Computed values

At the GGA-PBEsol level, a (100)-oriented surface of NbPt₂ (space group Immm) (7.0 Å film) shows an electron work function of 4.64 eV.
According to rev-vdW-DF2, Ti₂TaSb (space group P4₂/mmc) has a density of electronic states g(E) within roughly 0.4 eV on either side of the Fermi level of 1.291 states/eV per atom.
According to DFT-LDA, Ca₂Y₄Au₄ZnAgIn₆ (space group Imm2) has a density of electronic states g(E) within roughly 0.4 eV on either side of the Fermi level of 0.402 states/eV per atom.
According to DD-r²SCANH, RbNaCdO₂ (space group C2/c) has a computed electronic band gap of 3.64 eV.
At the r²SCAN level, a (112̄0)-oriented surface of Hf₄GaGeC₂ (space group P6̄m2) (8.2 Å film) shows a mean nearest-neighbour distance of 2.298 Å, a film thickness measured between the outermost atomic centers of 6.571 Å and a minimum nearest-neighbour distance of 2.125 Å.
At the HSEsol level, Mn on the Sc site in AlB2-type ScB₂ (1 in 8) shows a density of electronic states g(E) within roughly 0.4 eV on either side of the Fermi level of 0.199 states/eV per atom, a spin polarization P close to the Fermi level of -16.09 % and a maximum atom-resolved spin moment of 3.932 Bohr magnetons.
According to TASK, a two-dimensional (2D) nanosheet of ordered MoSSe₀.₅Te₀.₅ (space group Pm) (3 layers) (remark: doubtful) has an ionisation energy of 3.61 eV.
At the HSE12s level, a (100)-oriented surface of Ta₃Pd (space group Cmmm) (6.9 Å film) shows a computed electronic band gap of 0.00 eV.
At the GGA-PBEsol level, Cs4CrTe4 (space group I-42m) shows a θ_D^el of 94.40 K.
At the GGA-PBEsol level, a (001)-oriented surface of VNbO₄ (space group I4₁/a) (7.6 Å film) shows an electron work function of 4.53 eV.
At the HSE level, a (110)-oriented surface of Pt₂ZnSi₂ (space group C2/m) (16.5 Å film) shows a computed electronic band gap of 0.00 eV.
At the rVV10 level, a neutral Mo vacancy defect (next to 2 S and 4 Se) in Mo₃VS₆Se₂ (space group Cm) (24-atom cell) (remark: doubtful: the cell, or its vacuum, may be too small for this result) shows a density of electronic states g(E) within roughly 0.4 eV on either side of the Fermi level of 0.471 states/eV per atom.
According to r²SCAN, the (110) surface of Hg2SeTe (space group I-42d) (9.0 Å film) has a surface formation energy of 0.15 J m-2.
At the r²SCAN+SOC level, a neutral Se vacancy defect (site 2 of 2) in ordered ZnS₀.₅Se₀.₃₇₅Te₀.₁₂₅ (space group Pmm2) (32-atom cell) shows a computed maximum bandgap in the neighbourhood of the Fermi energy of 1.474 eV and a computed energy of the lowest unoccupied state relative to the highest occupied state of 1.474 eV.
According to DFT-LDA, a (100)-oriented surface of YCuBi₂ (space group P4/nmm) (9.0 Å film) (remark: doubtful: it includes the strain energy of another functional's geometry) has a surface formation energy of 0.85 J m-2.
At the DFT-LDA level, a two-dimensional (2D) nanosheet of MnSnS₄ (space group P2/m) (1 layer) (remark: doubtful: it includes the strain energy of another functional's geometry) shows an enthalpy of formation of -0.42 eV atom⁻¹.